Calculated properties

compound	symmetry	system	theory	remark	isotropic part a_iso of the ¹⁸¹Ta hyperfine tensor [MHz]
hafnium zirconate	Pc	Ta_Hf–La_Hf center, polar orthorhombic phase, Hf and Zr in alternate (001) planes, charge -1, spin 1/2, about C1 symmetry, nucleus: Ta with 7 O at 1.97 to 2.32 Å, part of the defect and with the most spin	HSE	transition-metal guests' couplings missed their lab check; much of the isotropic part may be the PAW potential's error; the PAW potential made test molecules' isotropic parts too large; the orbital term is left out, and may be large; the isotropic part lacks core polarization; in a test radical the isotropic part was over 25% off the all-electron value	-436
ferroelectric orthorhombic hafnium(IV) oxide	-	Ta_Hf–Sr_Hf center, charge -2, spin 1/2, about C1 symmetry, nucleus: Ta with 7 O at 1.90 to 2.30 Å, part of the defect and with the most spin	PBEsol on HSE06 geometries	transition-metal guests' couplings missed their lab check; much of the isotropic part may be the PAW potential's error; the PAW potential made test molecules' isotropic parts too large; the electron may be partly the host's own; the orbital term is left out, and may be large; the isotropic part lacks core polarization	-277